Simulation summary

* Si3N4(0001) (β phase, NH2: 6.0 nm⁻², NH: 6.0 nm⁻²), surface N atom (bonded to H and Si, and to Si of the adsorbate; accepting an H bond from N, donating an H bond to N; 0.1 Å above the adsorbate-free surface's top heavy atom) beside the adsorbed product of the step N-H* + SiMe2(NMe2)2 → N-SiMe(NMe2)2* + CH4, coverage 0.67 per nm²: HSE06 ΔSCF on r²SCAN+rVV10 geometries (remark: its lab check passed, but had no case like this; the product may have lower forms) N 1s binding energy (referenced to the vacuum level of the adsorbate-free surface, calibrated to one measured line) 401.25 eV, N 1s chemical shift referenced to the substrate's own N 1s line 0.81 eV
* clean Co(0001), N atom (in C2H6N; bonded to 2 C, and to 2 Co of the surface) of the adsorbed product of the step SiMe3* → SiMe2* + Me* (earlier: SiMe3(NMe2) dissociates at its bond to NMe2), coverage 1.19 per nm²: PBEsol ΔSCF on r²SCAN+rVV10 geometries (remark: its lab check passed, but had no case like this; the product may have lower forms) N 1s binding energy (referenced to the Fermi level, calibrated to one measured line) 398.19 eV
* dehydrated a-SiO2 (strained, exposed Si sites, 1.4 free OH nm⁻²), N atom (in C2H6N; bonded to 2 C, and to Si of the surface) of reacted SiH(NMe2)3 (split into C4H13N2Si (on O) and C2H6N (on Si)), coverage 0.69 per nm²: HSE06 ΔSCF on r²SCAN+rVV10 geometries (remark: its lab check passed, but had no case like this; one small patch, and a learned potential made the glass; the surface is metastable, as it has a lower form; other products may be lower) N 1s binding energy (referenced to the vacuum level of the adsorbate-free surface, calibrated to one measured line) 404.53 eV
* clean Ir(111), N atom (bonded to 2 C and Ta; N-C 1.45 to 1.47 Å, N-Ta 2.06 Å) of intact adsorbed Ta(NMe2)5, coverage 0.98 per nm²: RPBE ΔSCF on r²SCAN+rVV10 geometries (remark: its lab check passed, but had no case like this; partly dissociated, with a bond stretched by over 18%) N 1s binding energy (referenced to the Fermi level, calibrated to one measured line) 397.76 eV
* TiN(111)/orthorhombic Hf0.5Zr0.5O2/TiN(111) stack with 5.6 additional O atoms per nm², N atom (bonded to 1 Al at 2.04 Å and 5 Ti at 2.07 to 2.23 Å; bonded to the added Al; 1.0 Å into the electrode from the electrode's outer plane that the polarization points towards) at Al on Ti's site (in the electrode's outer plane that the polarization points towards) in a stack: PBEsol ΔSCF on r²SCAN geometries (remark: atoms' shifts narrowly missed their lab check; one small model of the interface; the oxide has a head-to-head domain wall) N 1s binding energy relative to the Fermi level, calibrated to one measured line 397.57 eV, N 1s core-level shift (CLS) referenced to the mean binding energy within the electrode in the absence of the defect 0.33 eV, initial-state term of the N 1s XPS chemical shift, measured from the mean peak position within the electrode of the model without the defect 0.14 eV, screening contribution to the N 1s binding-energy shift, referenced to the average inside the electrode of the defect-free stack 0.19 eV
* TiN(111), with a full layer of O in the places of the next N: PBEsol ΔSCF on r²SCAN+rVV10 geometries (remark: its lab check passed, but had no case like this; an idealized termination) bulk N 1s binding energy (interior line, referenced to the Fermi level, calibrated to one measured line) 397.43 eV
* aminated m-HfO2(001) (3.8 μ-NH2 nm⁻², 3.8 μ-OH nm⁻²), surface N atom (bonded to 2 H and Hf, and to C of the adsorbate; 1.2 Å above the adsorbate-free surface's top heavy atom) beside intact adsorbed acetic acid, coverage 0.95 per nm²: PBEsol ΔSCF on r²SCAN+rVV10 geometries (remark: its lab check passed, but had no case like this; the surface is metastable, as it has a lower form; at best metastable, as a reacted form is lower; a bond of the surface opens) N 1s binding energy (referenced to the vacuum level of the adsorbate-free surface, calibrated to one measured line) 404.52 eV
* distorted form of the adsorbate-free c-TaN(100) surface, surface N atom (bonded to 4 Ta, and to B of the adsorbate; 0.2 Å above the adsorbate-free surface's top heavy atom) beside reacted B2H6 (rearranged), coverage 0.65 per nm²: r²SCAN ΔSCF on r²SCAN+rVV10 geometries (remark: its lab check passed, but had no case like this; the thin slab distorts; the surface is metastable, as it has a lower form; the slab is probably too thin, so it may be 0.4 eV off; other products may be lower) N 1s binding energy (referenced to the Fermi level, calibrated to one measured line) 398.24 eV, N 1s chemical shift referenced to the substrate's own N 1s line -0.18 eV, N 1s XPS shift due to initial-state effects, measured from the substrate's own peak -0.53 eV, final-state contribution to the N 1s core-level shift relative to the substrate peak 0.35 eV
* clean Mo(110), N atom (bonded to 3 Si, and to Mo of the surface) of intact adsorbed trisilylamine, coverage 0.89 per nm²: PBEsol ΔSCF on r²SCAN+rVV10 geometries (remark: its lab check passed, but had no case like this; partly dissociated, with a bond stretched by over 18%; at best metastable, as a reacted form is lower) N 1s binding energy (referenced to the Fermi level, calibrated to one measured line) 397.58 eV
* adsorbate-free Si(100) with buckled Si-Si dimers in a p(2×2) arrangement, N atom (bonded to 3 C, and to Si of the surface) of intact adsorbed NMe3, coverage 0.85 per nm²: PBEsol ΔSCF on r²SCAN+rVV10 geometries N 1s binding energy (referenced to the vacuum level of the adsorbate-free surface, calibrated to one measured line) 406.39 eV
* a-SiO2/a-InGaZnO4 stack (model 2), added N atom (bonded to 1 H at 1.02 Å, 2 Zn at 1.91 to 1.93 Å and 1 In at 2.12 Å; 1.1 Å into the amorphous InGaZnO4 from the interface) at N on O's site with added H (charge 0; 0.6 Å into the amorphous InGaZnO4 from the interface) in a stack: PBEsol ΔSCF on HSE06 geometries (remark: atoms' shifts narrowly missed their lab check; one small model of the interface) N 1s core-level binding energy referenced to the a-InGaZnO4 VBM (calibrated against one experimental line) 395.90 eV
* bare NiSi(010), in the setting Pnma, whose b is the shortest axis, N atom (bonded to C and N, and to Si of the surface) of intact adsorbed benzotriazole, coverage 0.89 per nm²: RPBE ΔSCF on r²SCAN+rVV10 geometries (remark: its lab check passed, but had no case like this; the thin slab distorts; the surface is metastable, as it has a lower form) N 1s binding energy (referenced to the Fermi level, calibrated to one measured line) 399.14 eV
* gaseous trihydrido(trimethylamine)aluminium (AlH3(NMe3)), N atom (bonded to 3 C and Al), isolated molecule: r²SCAN ΔSCF on r²SCAN+rVV10 geometries (remark: its lab check passed, but lacked some of these elements) N 1s binding energy (referenced to the vacuum level, calibrated to one measured line) 406.57 eV, N 1s core-level shift with respect to N bound to 3 H atoms in gaseous NH3 1.05 eV, N 1s XPS shift due to initial-state effects, relative to N with 3 bonded H neighbors in NH3 vapor 2.57 eV, screening term in ΔE_B(N 1s) relative to N bound to 3 H in NH3(g) -1.52 eV
* bare NiAl(110), N atom (bonded to 3 H, and to Al of the surface) of intact adsorbed NH3, coverage 1.08 per nm²: RPBE ΔSCF on r²SCAN+rVV10 geometries (remark: its lab check passed, but had no case like this) N 1s binding energy (referenced to the Fermi level, calibrated to one measured line) 400.55 eV
* SiO2/Si0.5Ge0.5(001) strained to Si, added N atom (bonded to 2 Si at 1.63 Å with an angle of 140°; 0.1 Å into the Si0.5Ge0.5 from the interface) at an O vacancy with added N (charge -1; 0.1 Å into the Si0.5Ge0.5 from the interface) in a stack: r²SCAN ΔSCF on HSE06 geometries (remark: atoms' shifts narrowly missed their lab check; one small model of the interface; the alloy is an ordered stand-in; includes a wider rearrangement of the stack; atoms move off their sites) E_B(N 1s) vs. Si0.5Ge0.5 VBM, calibrated on one measured line 395.02 eV
* bare Cu(111), N atom (bonded to 2 F, and to 2 Cu of the surface) of intact adsorbed NF2, coverage 1.14 per nm²: RPBE ΔSCF on r²SCAN+rVV10 geometries (remark: its lab check passed, but had no case like this) N 1s binding energy (referenced to the Fermi level, calibrated to one measured line) 400.61 eV